Cd3HgZn4S8 in Pm was studied in PBEsol, where its theoretical maximum gap around the Fermi energy equals 0.949 eV and its theoretical energy gap between occupied and unoccupied states equals 0.949 eV.
Neutral W on the Nb site in NbWRuCo5 in Pmm2 (32-atom supercell, referenced to the pure elements) was studied in TM (remark: doubtful: it includes the strain energy of another functional's geometry), where its formation energy equals 0.57 eV.
The (010) face of InGeTe3 in P2_1/m (6.4 Å thick layer) was studied in WC (remark: doubtful), where its density of electronic states g(E) within roughly 0.2 eV on either side of the Fermi level equals 0.604 states/eV per atom.
Within PBEsol, Au substituting for Pt in Ca3Pt6PdB2 in C2/m (on 1 of 18 sublattice sites) is found to have a ΔE_sub of 0.83 eV.
The (100) face of PtNi2Cu5 in I4/mmm (9.0 Å thick layer) was studied in PBEsol, where its average nearest-neighbor distance ⟨dNN⟩ equals 2.457 Å, its vertical distance between the film's topmost and bottommost nuclei equals 7.307 Å and its smallest interatomic separation equals 2.378 Å.
Within HISS+SOC, the (11-20) surface of Hf2CN4 in P-3m1 (7.0 Å film) is found to have a theoretical Eg of 3.61 eV.
The (010) face of ordered ZnSe0.5Te0.5 in Cm (10.4 Å thick layer) was studied in HISS, where its EA equals 3.26 eV.
The (11-20) face of BaCuBi in P-6m2 (6.9 Å thick layer) was studied in r2SCAN, where its EA equals 3.11 eV.
Within MVS, Ir3Rh in P4/mmm is found to have a density of electronic states g(E) within roughly 0.4 eV on either side of the Fermi level of 0.963 states/eV per atom.
Within r2SCAN+rVV10, Ti2CoZn in P4/mmm is found to have an E_f of -0.23 eV/atom.
Na2MnGeO4 in Pc was studied in r2SCAN, where its lattice parameter a equals 5.399 Å, its b-axis lattice constant equals 5.755 Å and its lattice parameter c equals 8.911 Å.
Within PET-OMAD-S (machine-learned potential), ZrTi2Nb2N5 in I4mm is found to have an E_f of -1.63 eV/atom.
Pb substituting for Sn in FrSnTe3 in P-1 (on 1 of 6 sublattice sites) was studied in HSE06 (remark: doubtful: it includes the strain energy of another functional's geometry), where its ΔE_sub equals 0.48 eV.
CaLaPd4Ga2 in P-6m2 was studied in PBEsol, where its V/N equals 19.4 Å³/atom.
KNaTa2O6 in Fm-3m was studied in HSE12+SOC, where its theoretical maximum gap around the Fermi energy equals 3.985 eV and its theoretical energy gap between occupied and unoccupied states equals 3.985 eV.
A neutral In vacancy in InBPAs in Pmm2 (32-atom cell) was studied in r2SCAN, where its average nearest-neighbor outward relaxation at the defect site equals -0.228 Å and its maximum host-atom displacement Δr_max equals 0.472 Å.